{"compound": "Mg2Rh", "space_group": "I4/mmm, tetragonal", "method": "DFT (r2SCAN)", "ρλ along the worst axis [×10⁻¹⁶ Ω m²]": 15.0}
{"compound": "ZrFe3Co3Ga6", "space_group": "P-1, triclinic", "method": "DFT (r2SCAN)", "ρλ along the worst axis [×10⁻¹⁶ Ω m²]": 30.6}
{"compound": "PbTaSe2", "space_group": "P-6m2, hexagonal", "method": "DFT (r2SCAN)", "ρλ along the worst axis [×10⁻¹⁶ Ω m²]": 53.6}
{"compound": "ErAu3Al7", "space_group": "R-3c, rhombohedral", "method": "DFT (r2SCAN)", "ρλ along the worst axis [×10⁻¹⁶ Ω m²]": 64.7}
{"compound": "CaY3Au2", "space_group": "Pmc21, orthorhombic", "method": "DFT (r2SCAN)", "ρλ along the worst axis [×10⁻¹⁶ Ω m²]": 66.8}
{"compound": "Ti5FeNi4", "space_group": "P4/mmm, tetragonal", "method": "DFT (r2SCAN)", "ρλ along the worst axis [×10⁻¹⁶ Ω m²]": 59.4}
{"compound": "ScMn4Si2", "space_group": "P42/mnm, tetragonal", "method": "DFT (r2SCAN)", "ρλ along the worst axis [×10⁻¹⁶ Ω m²]": 41.0}
{"compound": "YNi6P4", "space_group": "P-6m2", "method": "DFT (r2SCAN)", "ρλ along the worst axis [×10⁻¹⁶ Ω m²]": 21.3}
{"compound": "BaAg5Ga7", "space_group": "Imm2", "method": "DFT (r2SCAN)", "ρλ along the worst axis [×10⁻¹⁶ Ω m²]": 24.7}
{"compound": "Nb6Mo5Pd", "space_group": "Immm, orthorhombic", "method": "DFT (r2SCAN)", "ρλ along the worst axis [×10⁻¹⁶ Ω m²]": 15.5}
{"compound": "Pd2InTe3", "space_group": "P-3m1, trigonal", "method": "r2SCAN+rVV10", "ρλ along the worst axis [×10⁻¹⁶ Ω m²]": 28.1}
{"compound": "BiSb2Te4", "space_group": "R-3m, rhombohedral", "method": "r2SCAN+rVV10", "ρλ along the worst axis [×10⁻¹⁶ Ω m²]": 28.8}